With DFT-PBEsol, we obtain for a neutral Co vacancy (site 1 of 4) in Ti3TaCo8 in R3m (36-atom cell, from the pure elements) an E_form of 2.0 eV. Calculations on MoW2ZrS6Te2 in Imm2 with PET-MAD-S 1.6 (machine-learned potential) (remark: doubtful: it includes the strain energy of another functional's geometry) yield a ΔE_mix vs. Imm2 W3ZrS6Te2 and Imm2 Mo3ZrS6Te2 of 9.889 meV/atom. Calculations on the (110) surface of K2NiF6 in Fm-3m (8.6 Å film) with DFT (r2SCAN) yield an IP of 8.6 eV. Calculations on the (001) surface of FeZn2 in I4_1/amd (slab thickness = 5.4 Å) with HSEsol yield a density of states within about 0.2 eV of the Fermi energy of 0.258 states/eV per atom, a spin polarisation in the vicinity of the Fermi level of -2.13 % and a maximum local spin moment of 2.920 μ_B. With DFT (LDA), we obtain for Hf2ZrNi2Si3 in C2/m (remark: doubtful: it includes the strain energy of another functional's geometry) a ΔE_f of -1.0 eV per atom. With r²SCAN+D3(BJ), we obtain for Ga_Rh^0 (site 3 of 3) in Y6Rh5Ga in C2/m (supercell of 24 atoms) a density of states within about 0.4 eV of the Fermi energy of 0.521 states/eV per atom. With DFT (LDA), we obtain for the (010) surface of CaNb2O6 in C2/m (7.6 Å film) an IP of 7.0 eV. With SevenNet-0 (machine-learned potential), we obtain for SrPbSe2 in R-3m a ΔE_f of -1.3 eV per atom. Calculations on BaSr2Si3O9 in R3m with DFT-PBEsol yield an effective mass of electrons of 0.43 m_0. With DFT (r2SCAN), we obtain for Co_Al in MnAl (manganese aluminum) in Pm-3m (substitution level 1/16) a density of states within about 0.4 eV of the Fermi energy of 0.503 states/eV per atom, a spin polarisation in the vicinity of the Fermi level of -35.62 %, a net spin magnetization integrated over the cell of 55.08 μ_B and a maximum local spin moment of 3.507 μ_B. With DFT (r2SCAN), we obtain for AlGaSi2O6 in P31m a m_h* (harmonic average over directions) of 0.729 m_0 and a ΔE_mix vs. P-31m GaSiO3 and P-31m AlSiO3 of -21.68 meV/atom. Calculations on a neutral N interstitial in CrAl7 in Fm-3m (32-atom cell) with hybrid DFT (HSE06) (remark: doubtful) yield a net spin magnetization integrated over the cell of 14.52 μ_B. Calculations on TiNbSi4 in F222 with PET-OMAD-S (machine-learned potential) yield a compression modulus of 149 GPa. Calculations on Au substituting for P in Mg2PN3 in Cmc21 (1 in 6) with HLE16 (remark: doubtful: the moment doesn't fit the electron count, so bands are partly filled on this k-mesh) yield a net spin magnetization integrated over the cell of 2.761 μ_B and a maximum local spin moment of 0.532 μ_B. Calculations on In_Sn in La3Ag4Sn2Ge2 in C2/m (substitution level 1/6) with hybrid DFT (HSE06) yield a substitution energy of 0.5 eV. Calculations on Sb substituting for Nb in ScNbO4 in Pnc2 (1 in 8) with DFT (r2SCAN) yield a substitution energy of 4.9 eV.